PBEsol on r²SCAN geometries gives Au solute in titanium trialuminide (space group I4/mmm, tetragonal) (chemical-potential range limited by precipitation of the pure elements or by vacancies forming spontaneously, without other compounds as competing phases) (remark: the same calculation in r2SCAN missed its lab check; this route is in doubt) an equilibrium activation energy Q for diffusion via Al vacancies in the Ti-rich limit, measured from its lowest-energy site of 3.00 eV and an Al-rich equilibrium activation enthalpy of diffusion via V_Al, with its most stable site as the zero of energy of 3.69 eV.